## disordered RuO2 layer on Ru(0001), with 3.8 OH per nm² (a model of ruthenium's native oxide) versus amorphous SiO2 with 4.1 OH per nm², initial uptake of MoO2Br2 with no inhibitor, precursor at 10 Pa
transition-state theory on r2SCAN+rVV10 (no better than guessing on published processes) results
remark: this method missed its lab check on sticking probabilities; first steps on ideal surfaces, not a film's selectivity; one patch of a glass that a learned potential made; the limits are for a further step that takes 1 s or no time; the slab has a lower form; this approach missed its lab check on selectivity
lower limit of log10 of the uptake rate on oxidised Ru over that on SiO2 (250 °C): 2.2
lower limit of log10 of the uptake rate on oxidised Ru over that on SiO2 (400 °C): 2.8
lower limit of log10 of the uptake rate on oxidised Ru over that on SiO2 (550 °C): 3.2
upper limit of log10 of the uptake rate on oxidised Ru over that on SiO2 (250 °C): 4.6
upper limit of log10 of the uptake rate on oxidised Ru over that on SiO2 (400 °C): 4.7
upper limit of log10 of the uptake rate on oxidised Ru over that on SiO2 (550 °C): 4.7